Computed values

Crystal  Space group  Functional  Formation energy [eV atom⁻¹]
SmCN$_2$  R-3m, rhombohedral  DFT (r2SCAN)  -0.75
Pb$_2$TiO$_4$  Fmm2, orthorhombic  r2SCAN+rVV10  -2.15
Hf$_2$S  P6$_3$/mmc, hexagonal  DFT (r2SCAN)  -1.17
K$_2$SbO(PO$_4$)  P4/nmm, tetragonal  DFT (r2SCAN)  -2.09